When Fe3Pt4In [Pmmm] is calculated with hybrid DFT (HSE06), the N(E) within ~0.2 eV of EF is 0.283 states/eV per atom, the spin polarization near the Fermi level is -27.35 % and the largest atomic spin magnetic moment is 3.544 μB.

We ran DFT (PBEsol) on Pt2Ni3TiAl6 [Amm2] (+0.75% uniaxial strain along [100]) and found that its mean atomic volume is 13.4 Å³ per atom.

When Nb2WVS8 [Pmm2] is calculated with r2SCAN+D3(BJ)-ATM, the formation enthalpy is -1.16 eV per atom.

We ran hybrid DFT (HSE06) on Mg2Ge2P3As [Pm] (-3% uniaxial strain along [001], other dimensions held) and found that its E_strained − E_unstrained is 6.796 meV atom⁻¹ and its longitudinal stress in uniaxial tension (+) or compression (−) is -3.275 GPa.

We ran DFT (r2SCAN) on KBiSSe [Cm] and found that its formation enthalpy is -0.92 eV per atom.

When HfZr5GaSb2 [Amm2] is calculated with hybrid DFT (HSE06), the mean atomic volume is 21.7 Å³ per atom.

We ran B1WC on Ag2InGaTe4 [I-42m] and found that its mean atomic volume is 31.0 Å³ per atom.

When Ti3STe5 [P3m1] (+2% equibiaxial strain in (0001)) is calculated with r2SCAN+D3(BJ), the N(E) within ~0.2 eV of EF is 0.416 states/eV per atom, the E_strained − E_unstrained is 6.316 meV atom⁻¹ and the average in-plane stress (tensile positive) is 1.865 GPa.